monazite-type calcium selenate in P21/c; DFT-r2SCAN; volume per atom: 13.1 Å^3/atom
monoclinic Ag5AuF4 in Cm; DFT-r2SCAN; lattice vibrational free energy at 50 K: 27 meV per atom; lattice vibrational free energy at 100 K: 22 meV per atom; lattice vibrational free energy at 200 K: -2 meV per atom; lattice vibrational free energy at 298 K: -36 meV per atom; lattice vibrational free energy at 600 K: -185 meV per atom; lattice vibrational free energy at 1000 K: -442 meV per atom
tetragonal Sr2TeF2 in I4/mmm, at 600 K; DFT-r2SCAN; a-axis κph within one 100 nm crystallite: 1.8 W/m·K; intragranular κ_lat along the b axis (grain size 100 nm): 1.8 W/m·K; κL ∥ c (within one 100 nm grain): 1.1 W/m·K
monoclinic SrAl2GeO6 in C2/c, free carriers (electrons); HSE06+SOC; Seebeck coefficient α for a doping density of 1e+18/cm³ at 900 K: -530 μV/K; Seebeck coefficient α for a doping density of 1e+19/cm³ at 900 K: -334 μV/K; Seebeck coefficient α for a doping density of 1e+20/cm³ at 900 K: -152 μV/K
orthorhombic Cu2CdSiTe2S2 in Fmm2, free carriers (electrons); HSE06+SOC; (S²σ/τ)_max at T = 300 K subject to abs(S) ≥ 100 μV/K: 3.6 ×10¹⁰ W/(m K² s)
Ruddlesden-Popper distrontium stannate in I4/mmm, free carriers (electrons); HSE06+SOC; Seebeck coefficient α for a doping density of 1e+18/cm³ at 300 K: -360 μV/K; Seebeck coefficient α for a doping density of 1e+19/cm³ at 300 K: -174 μV/K; Seebeck coefficient α for a doping density of 1e+20/cm³ at 300 K: -50 μV/K
orthorhombic Y4O4Se3 in Amm2; DFT-r2SCAN; volume per atom: 18.0 Å^3/atom
cubic ZnCoFe4O8 in F-43m; r2SCAN+U; upper limit of the phonon spectrum: 663 cm⁻¹; centroid of the phonon DOS: 353 cm⁻¹; Debye temperature from the mean phonon frequency: 677 K; maximum phonon gap: 11 cm⁻¹; zero-point vibrational energy: 65.6 meV per atom; isochoric specific heat capacity (298 K): 0.568 J/(g K)
rhombohedral AuScS2 in R-3m; DFT-r2SCAN; Au-projected mean phonon frequency: 68 cm⁻¹; Sc-projected mean phonon frequency: 207 cm⁻¹; S-projected mean phonon frequency: 266 cm⁻¹
hexagonal BaSb in P-6m2, at 300 K; r2SCAN+rVV10; third-order anharmonic force in classically sampled thermal configurations as a percent of the harmonic force: 23; 4ph percentage of the scattering rate of heat-carrying modes: 7; Wigner coherence term as a percentage of total κL: 3
hexagonal perovskite Ba3MgRu2O9, at 300 K; DFT-r2SCAN; κL along a: 4.1 W/m·K; b-axis lattice thermal conductivity: 4.1 W/m·K; κL,c: 4.2 W/m·K
triclinic Nb2S9 in P-1; r2SCAN and r2SCAN+rVV10; ωLO,max: 556 cm⁻¹
orthorhombic Li2Ga2GeS6 in Fdd2, free carriers (electrons); r2SCAN+SOC; Seebeck coefficient α for a doping density of 1e+18/cm³ at 300 K: -603 μV/K; Seebeck coefficient α for a doping density of 1e+19/cm³ at 300 K: -406 μV/K; Seebeck coefficient α for a doping density of 1e+20/cm³ at 300 K: -217 μV/K; Seebeck coefficient α for a doping density of 1e+21/cm³ at 300 K: -56 μV/K
tetragonal YAgCr2O8 in I-4; DFT-r2SCAN; high-frequency relative permittivity: 5.70; ε_ion: 8.83; RI: 2.39; double refraction: 0.095; R (below Eg): 0.168; electronic polarizability: 21.0 Å³ per formula unit
tetragonal Ca2MgBiN in P4/mmm, positive charge carriers (holes); r2SCAN+SOC (remark: The undoped crystal's own electrons and holes change the coefficient by 10 μV/K or more up to 10²⁰ per cm³ at 300 K, up to 10²⁰ at 600 K and up to 10²⁰ at 900 K, and the second set's often at heavier doping and lower temperature too. Those values hang on the overlap, and on giving electrons and holes the same relaxation time. r2SCAN can close a real gap. HSE06 gives these bands no gap); Seebeck coefficient α for a doping density of 1e+18/cm³ at 900 K: 2 μV/K; Seebeck coefficient α for a doping density of 1e+19/cm³ at 900 K: 11 μV/K; Seebeck coefficient α for a doping density of 1e+20/cm³ at 900 K: 66 μV/K; Seebeck coefficient α for a doping density of 1e+21/cm³ at 900 K: 54 μV/K
pyrite-type GeN2 in Pa-3; DFT-r2SCAN; upper limit of the phonon spectrum: 983 cm⁻¹; centroid of the phonon DOS: 539 cm⁻¹; Debye temperature from the mean phonon frequency: 1033 K; maximum phonon gap: 198 cm⁻¹; zero-point vibrational energy: 100.2 meV per atom; isochoric specific heat capacity (298 K): 0.441 J/(g K)